r²SCAN gives an extra Rh atom in amorphous LaAlO3 (charge +1, mean over cells) (remark: a learned potential made the glass) a Bader charge of Rh (at the start of migration) of 0.45 e, a net spin moment (at the start of migration) of 0.0 μB, a distance from Rh to its nearest atom (at the start of migration) of 2.04 Å and a strain energy of the glass (at the start of migration) of 1.60 eV.

r²SCAN predicts that an excess Rh atom in non-crystalline Na₂Si₂O₅ (total charge 0, sample mean over the set of cells) (remark: a learned potential made the glass) has a Bader charge of Rh (at the transition state of migration) of -0.01 e, a net spin moment (at the transition state of migration) of 1 μB, a distance from Rh to its nearest atom (at the transition state of migration) of 2.20 Å and a strain energy of the glass (at the transition state of migration) of 0.69 eV.

r²SCAN gives vacancy-mediated Rh diffusion in divanadium nitride (V₂N) in P3̄1m (occupying the V lattice site, associated with a missing V atom) a Bader charge of Rh (in the lowest state) of -0.24 e, a magnetic moment of Rh (in the lowest state) of 0 μB, a relaxation volume (in the lowest state) of -1.0 Å³ and a shortest Rh-N distance (in the lowest state) of 2.00 Å.

r²SCAN predicts that vacancy-mediated Rh diffusion in tantalum mononitride (TaN) in P6̄m2 (occupying the N lattice site, associated with a missing N atom) has a Bader charge of Rh (at the transition state) of -1.57 e, a magnetic moment of Rh (at the transition state) of 0 μB, a relaxation volume (at the transition state) of 18.0 Å³, a shortest Rh-N distance (at the transition state) of 2.23 Å and a shortest Rh-Ta distance (at the transition state) of 2.28 Å.

r²SCAN gives an excess Rh atom in non-crystalline GeO₂ (q = +3, ensemble mean over amorphous models, lowest-energy site in each) (remark: a learned potential made the glass) a Bader charge of Rh of 1.42 e and a net spin moment of 1 μB.

r²SCAN gives Rh on W's site in WC in P-6m2 a Bader charge of Rh of 0.30 e, a magnetic moment of Rh of 0 μB, a relaxation volume of -0.8 Å³, a shortest Rh-C distance of 2.23 Å and a shortest Rh-W distance of 2.83 Å.